Simulation summary

formula	space group	case	functional	remark	VBM depth below vacuum [eV]	experiment
CdI2-type tin diselenide	-	sheet, 3-layer-thick film	LAK	-	6.29	-
ZnSnO3 (zinc metastannate)	C2/m	(001) face, 12.0 Å thick layer	optB88-vdW	-	7.80	-
GeSi5 (010)	Imm2	17.4 Å thick hydrogen-passivated film	PBE0@PBE	-	5.20	-
SnS2 (tin disulfide)	I-42d	(110) face, 11.7 Å thick layer	WC	-	6.34	SnS2 (P-3m1): ionisation energy = 6.44 eV (single crystal, 300 K, slight surface contamination, possible band bending, XPS)
Ag2CO3	P21/m	(001) surface, 15.0 Å film	PBE	-	6.10	-
KCl	-	(110) film, about 9 Å thick, with Cs for the outermost K	PBE	-	4.97	-
BiSbTe3	P2/m	sheet, 2-layer-thick film	HSE06@PBE	-	4.87	-
rock-salt magnesium selenide (110)	-	9.7 Å thick layer	vdW-DF	-	4.78	-
HfO2	Pca21	(100) surface, 5.3 Å film	PBE	-	7.25	-
zinc-blende aluminum phosphide (110)	-	7.8 Å thick layer	LDA	-	5.92	-
AlBN2 (010)	Pmc2_1	5.0 Å thick layer	PW91	-	5.19	-
ordered Sn0.5Ge0.5S (010)	Cm	7.7 Å thick layer	LDA	-	4.81	-
C-type lutetium pyrosilicate (110)	-	10.6 Å thick layer	HSE06@PBE	-	8.04	-
PbF4 (lead tetrafluoride)	I4/mmm	sheet, 2-layer-thick film	PBE0@PBE	doubtful: the k-points may have missed a band edge, or a crossing of bands	12.95	-
GePtS2Se2	P2/m	sheet, 1 layer	rVV10	-	6.06	-
tetragonal germania (001)	-	4.4 Å thick layer	PBE+D3(BJ)	-	6.94	-
ordered Hf0.5Zr0.5O2 (110)	I4_1/a	5.4 Å thick layer	PBEsol	-	5.31	-
hexagonal diamond (carbon)	-	(0001) face, 8.3 Å thick hydrogen-passivated film	PBEsol	-	3.34	-
GaTe	R3m	sheet, 1 layer	PBE+D3(BJ)	-	5.32	GaTe (C2/m): ionisation energy = 4.95 eV
Cd2In2O5	P-3m1	sheet, 2 layers	HSE06@PBE	-	8.87	-
AlPO4 (aluminium phosphate)	P2_1	(001) face, 13.5 Å thick layer	vdW-DF-cx	-	7.90	-
SiCO4 (110)	C222_1	9.0 Å thick layer	RPBE	-	8.43	-
PbSiGe2	P3m1	(11-20) surface, 8.3 Å film	PBEsol	-	4.65	-
orthorhombic strontium fluoride (001)	-	7.4 Å thick layer	PBE0@PBE	-	9.72	SrF2 (Fm-3m): ionisation energy = 10.96 eV (printed as work function, Fermi energy plus half the gap)